| Crystal | Symmetry | Method | Bulk modulus K [GPa] |
|---|---|---|---|
| Nb3MoC4 | R-3m | PET-MAD-S 1.6 (machine-learned potential) | 253 |
| Ti4PbSiC2 | P-6m2 | PET-OMAD-S (machine-learned potential) | 142 |
| SrNbB4 | P6/mmm | PET-OMat-S (machine-learned potential) | 185 |
| ScZrNi4Al2 | P-6m2 | PBEsol | 146 |